Computed values

Task: estimate the HSE06 result for a Pb_Al center in ordered In0.25Al0.75As (P-43m) (an ordered alloy).
Answer: distance between Pb and its nearest neighbor As in the +1 charge state 2.66 Å, Δr(Pb) from the lattice site, q = +1 0.01 Å, distance between Pb and its nearest neighbor As in the 0 charge state 2.75 Å, Δr(Pb) from the lattice site, q = 0 0.01 Å, distance between Pb and its nearest neighbor As in the -1 charge state 2.82 Å and Δr(Pb) from the lattice site, q = -1 0.17 Å